First-principles data

1. Ba3PtO4 [I4/mmm], -0.5% biaxial strain in the (001) plane: r2SCAN atomic volume 18 A^3/atom
2. LaYO2H2 [P-4m2], 1/1 superlattice: LDA harmonic average of the effective mass of holes over crystal directions 1.411 m₀, isotropic shear modulus μ (Hill approximation) 68.59 GPa, VRH-averaged elastic modulus E 174.9 GPa, Poisson's ratio (Voigt–Reuss–Hill average) 0.275, aggregate compressional wave velocity VP 6.301 km/s, S-wave velocity of the polycrystalline material 3.512 km/s
3. Ru2Al3 [I4/mmm], +2% uniaxial strain along [100]: r2SCAN c-axis lattice parameter 14.19 Å, calculated density 6.893 g/cm³, nearest-neighbor distance averaged over all atoms 2.551 Å, shortest Al–neighbor distance in the first coordination shell 2.523 Å, longest Al bond length in the first coordination shell 3.140 Å, average strain perpendicular to the loading direction -0.548 %
4. Sc3Sb2Se [P-3m1]: HSE06 (remark: doubtful: it includes the strain energy of another functional's geometry) formation energy -1.3 eV/atom
5. ordered NbAs0.5P0.5 [Imm2]: SevenNet-0 (machine-learned potential) isotropic shear modulus μ (Hill approximation) 59.93 GPa, VRH-averaged elastic modulus E 160.1 GPa, Poisson's ratio (Voigt–Reuss–Hill average) 0.336, aggregate compressional wave velocity VP 5.864 km/s, S-wave velocity of the polycrystalline material 2.915 km/s, Debye temperature (elastic) 377.5 K
6. KZn4P2As [P4/mmm]: r2SCAN harmonic average of the effective mass of holes over crystal directions 0.566 m₀
7. HfMo2PtS8 [C2/m]: r2SCAN calculated energy gap 0.0 eV
8. V2Pt [Fmmm]: HSE06 (remark: without LO-TO splitting) ω_max(Γ) 307 cm^-1
9. SnSi6C7 [I-4m2]: MGGAC (remark: doubtful) harmonic average of the effective mass of holes over crystal directions 0.854 m₀
10. Mn3Ge [I4/mmm], (100) plane strained biaxially by +0.5%: PBEsol (remark: not the ground state; without LO-TO splitting) ω_max(Γ) 316 cm^-1
11. MoP2 [C2/m]: SevenNet-l3i5 (machine-learned potential) min. optical phonon freq. at Γ (imag. as negative) 103.0 cm^-1
12. Ti6ZnGa [Pm-3]: HSEsol N(E) within ~0.2 eV of EF 0.509 states/eV per atom, isotropic shear modulus μ (Hill approximation) 81.70 GPa, VRH-averaged elastic modulus E 202.7 GPa, elastic modulus C11 249.7 GPa, elastic modulus C12 70.66 GPa, elastic modulus C44 76.85 GPa